DFT results

Zr2Pd9Bi (space group P4/mmm) by r2SCAN => N(E_F) 0.32 per eV per atom
tetragonal FeVZn2 (space group #139) by r2SCAN => V_zz(V) -2.04 ×10²¹ V/m², η of the EFG at V 0.00, unsigned quadrupole coupling constant (QCC) of V 2.57 MHz, V NQR frequency ν_NQR (highest line) 0.550 MHz, V_zz(Fe) 1.98 ×10²¹ V/m², η of the EFG at Fe 0.00
TmAgTe2 (space group P-3m1) by r2SCAN+rVV10 shifted to the HSE06 gap => long-wavelength refractive index 3.23, ε_inf 10.4, index of refraction at 589 nm 4.31, static electronic birefringence 0.038, optical birefringence at 589 nm 0.498, direct-transition absorption onset at α = 1 × 10⁴ cm⁻¹ 1.89 eV
orthorhombic Nb2Pt3Ru3 (space group #47) by r2SCAN => optical absorption per unit volume of a small spherical particle in water between 400 and 700 nm 6.5 μm²/μm³, optical absorption per unit volume of a small spherical particle in water between 700 and 1350 nm 2.7 μm²/μm³
monoclinic Hf2N6Sc3Zr (space group #12) by r2SCAN => N(E_F) including spin-orbit coupling 0.23 per eV per atom, spin-orbit-corrected cohesive energy E_coh 6.97 eV atom⁻¹
tetragonal AlV2Zn (space group #123) by r2SCAN => average QTAIM atomic volume of V 13.1 Å^3, average QTAIM atomic volume of Zn 16.0 Å^3, average QTAIM atomic volume of Al 14.9 Å^3
tetragonal GaHf5Mn4 (space group #123) by r2SCAN => maximum integrated spin magnetization within an atomic sphere 3.06 Bohr magnetons
hexagonal As2CaRa (space group #187) by r2SCAN+rVV10 => N(E_F) including spin-orbit coupling 0.019 per eV per atom
orthorhombic Al8Sr3Zn3 (space group #71) by r2SCAN => reflectivity at 450 nm 64 %, reflectivity at 550 nm 63 %, reflectivity at 633 nm 63 %, reflectivity at 650 nm 63 %
cubic Br3Ce3Ga (space group #221) by r2SCAN+rVV10 => 4p orbital population per Ga atom (occupied states) 2.2, Ga 4p-band center vs. E_F (occupied states) -1.29 eV, 4p orbital population per Br atom (occupied states) 5.2, Br 4p-band center vs. E_F (occupied states) -5.92 eV
monoclinic La3NiRh (space group #12) by r2SCAN => CIELAB lightness 78, a* 0.00, b* 5, metric chroma C*_ab 5
monoclinic La3Pd7Sb4 (space group #12) by r2SCAN => B_0 105 GPa
Ti3Te (space group P21/m) by r2SCAN => formation energy per atom -0.38 eV atom⁻¹
hexagonal InPt2Zr (space group #194) by r2SCAN => λ at the reflectance dip 660 nm, dip reflectance 34 %
hexagonal Ni2SnTi (space group #194) by r2SCAN => 3d orbital population per Ni atom (occupied states) 8.9, Ni 3d-band center vs. E_F (occupied states) -2.22 eV, 3d orbital population per Ti atom (occupied states) 2.9, Ti 3d-band center vs. E_F (occupied states) -2.05 eV, 5s orbital population per Sn atom (occupied states) 1.4, Sn 5s-band center vs. E_F (occupied states) -8.62 eV
tetragonal AlBe2LiSe4 (space group #121) by HSE06 => computed energy band gap 3.65 eV
Sc3Co2 (space group C2/m) by r2SCAN => modulus of rigidity 29.1 GPa, Young's modulus (Y) 76.8 GPa, lateral contraction ratio ν 0.32, crystal density 4.64 g/cc, incompressibility K 70.7 GPa, universal anisotropy 0.29
Cs2NpO2Br4 (space group C2/m) by r2SCAN+U => saturation magnetic polarisation J_s 0.039 T
Y6Al3S14 (space group P3) by r2SCAN => shortest Al–S bond length 2.22 angstrom, shortest Y–S bond length 2.72 angstrom
monoclinic Mo2PtRh2 (space group #15) by r2SCAN => N(E_F) including spin-orbit coupling 0.80 per eV per atom
InPS4 (space group P21/c) by r2SCAN+rVV10 shifted to the HSE06 gap => long-wavelength refractive index 2.30, ε_inf 5.28, index of refraction at 589 nm 2.40, static electronic birefringence 0.152, optical birefringence at 589 nm 0.176, Abbe's number 16; vs measured: InPS4 (I-4): refractive index = 2.4518 (at 577 nm, along c)
monoclinic Bi2SbSc6Se3 (space group #12) by r2SCAN => stiffness coefficient c44 68.8 GPa, stiffness coefficient c55 37.8 GPa, stiffness coefficient c66 36.9 GPa, stiffness coefficient c15 13.4 GPa, stiffness coefficient c25 -10.7 GPa, stiffness coefficient c35 -8.9 GPa
C11H4F3NS (space group P-1) by r2SCAN+rVV10 => 2p orbital population per C atom (occupied states) 2.6, normalized first moment of the occupied C 2p projected density of states about the VBM -5.25 eV, 1s orbital population per H atom (occupied states) 0.7, normalized first moment of the occupied H 1s projected density of states about the VBM -5.68 eV, 2p orbital population per N atom (occupied states) 3.6, normalized first moment of the occupied N 2p projected density of states about the VBM -4.32 eV
monoclinic Cl6H8N2Pd (space group #14) by r2SCAN+rVV10 => bulk-to-shear modulus ratio 1.90, longitudinal speed of sound 3.62 km/s, v_t 2.01 km/s, Debye sound velocity v_D 2.24 km/s, θ_D 280 K, glass limit of κ_lat 0.75 W m⁻¹ K⁻¹
tetragonal C3La2Ni5 (space group #127) by r2SCAN => unscreened plasma frequency 1.13 eV, RMS Fermi velocity 1.79 ×10⁵ m/s, λ × ρ_0 77.8 ×10⁻¹⁶ Ω m², ω_p,min 1.09 eV, ħω_p (max) 1.15 eV, ρ_0λ along the best axis 75.5 ×10⁻¹⁶ Ω m²
monoclinic C7H5FO3 (space group #14) by r2SCAN + spin-orbit coupling => valence-band spin splitting 0.00 meV, spin-splitting parameter α of the valence band 0.00 eV Å, spin splitting Δ_CB 0.00 meV, conduction-band spin-splitting constant α 0.00 eV Å
Ca2Rh2Zn (space group C2/c) by r2SCAN => optical absorption per unit volume of a small spherical particle in water between 400 and 700 nm 18 μm²/μm³, optical absorption per unit volume of a small spherical particle in water between 700 and 1350 nm 6.6 μm²/μm³
orthorhombic Mo2Ta3W3 (space group #71) by r2SCAN => unscreened plasma frequency 6.55 eV, RMS Fermi velocity 7.77 ×10⁵ m/s, λ × ρ_0 9.51 ×10⁻¹⁶ Ω m², ω_p,min 5.06 eV, ħω_p (max) 7.23 eV, ρ_0λ along the best axis 7.80 ×10⁻¹⁶ Ω m²
orthorhombic ReTiW (space group #63) by r2SCAN => V_zz(Re) 6.92 ×10²¹ V/m², η of the EFG at Re 0.53, unsigned quadrupole coupling constant (QCC) of Re 325 MHz, Re NQR frequency ν_NQR (highest line) 92.8 MHz
orthorhombic Ag2Au3Zn6 (space group #65) by r2SCAN => CIELAB lightness 89, a* 1, b* 4, metric chroma C*_ab 4
tetragonal Co4Ge6Sc (space group #121) by r2SCAN => imaginary part of the interband dielectric function at 3 eV 18, imaginary part of the interband dielectric function at 5 eV 15
ScZr5In3 (space group P63/mcm) by r2SCAN => Sc 3d partial density of states at the Fermi level per eV per Sc atom 0.61, Zr 4d partial density of states at the Fermi level per eV per Zr atom 1.15, In 5s partial density of states at the Fermi level per eV per In atom 0.020, In 5p partial density of states at the Fermi level per eV per In atom 0.18